rev-vdW-DF2 predicts that the CHCCHCHCCH2C/Ir(100) adsorption system has a shortest bond from adsorbate C to surface Ir of 1.92 Å and a longest C-C bond length within the adsorbate of 1.54 Å.